DFT results

SnF4 (C2/c, monoclinic) (3 GPa) was studied in r²SCAN+D3(BJ), where its minimum optical phonon frequency ω_min at the Γ point (imaginary modes negative) equals 123.7 cm-1.
La4Al3 (R-3, rhombohedral) was studied in PET-OMAD-S (machine-learned potential) (remark: without LO-TO splitting), where its top zone-centre optical mode equals 227 cm-1.
Within PET-MAD-S 1.6+D3(BJ) (machine-learned potential), PS3F (Pc, monoclinic) (remark: without LO-TO splitting) is found to have a top zone-centre optical mode of 849 cm-1.
Within rVV10, C5H4P2O3Te2 (P-1, triclinic) is found to have a me* of 2.80 m0.